compound, space group, case, theory, remark, result
Cl4Li2Mn, I-42m, "(001) plane strained biaxially by +2.4%, remaining dimensions unchanged", PBEsol+DMFT, -, largest lasting moment of a d shell in the paramagnet 4.843 μB; largest instantaneous moment of a d shell 4.859 μB
Co5Ir, P4/mmm, "(001) biaxial strain, ε = -0.5%", PBEsol+DMFT, -, largest lasting moment of a d shell in the paramagnet 0.821 μB; largest instantaneous moment of a d shell 1.630 μB; mass enhancement of the quasiparticles 2.093
CaCu4O6Sr, P2_1/m, -, PBEsol+DMFT, -, largest lasting moment of a d shell in the paramagnet 0.036 μB; largest instantaneous moment of a d shell 0.865 μB
Al2Co3Mn, P-3m1, -, PBEsol+DMFT, -, largest lasting moment of a d shell in the paramagnet 3.214 μB; largest instantaneous moment of a d shell 3.441 μB
CuGeIn2O5, P3m1, -, PBEsol+DMFT, -, largest lasting moment of a d shell in the paramagnet 0.001 μB; largest instantaneous moment of a d shell 0.189 μB; mass enhancement of the quasiparticles 1.000
Ti3VCo4, P4/mmm, -, PBEsol+DMFT, -, largest lasting moment of a d shell in the paramagnet 0.583 μB; largest instantaneous moment of a d shell 1.983 μB; mass enhancement of the quasiparticles 1.757
Ir2MnZn, P4/mmm, -, PBEsol+DMFT, not the ground state, largest lasting moment of a d shell in the paramagnet 1.388 μB; largest instantaneous moment of a d shell 2.399 μB; mass enhancement of the quasiparticles 2.393
CrB2 (chromium diboride), R-3m, "(10-10) biaxial strain, ε = +1.2%", PBEsol+DMFT, -, largest lasting moment of a d shell in the paramagnet 0.153 μB; largest instantaneous moment of a d shell 1.872 μB; mass enhancement of the quasiparticles 1.225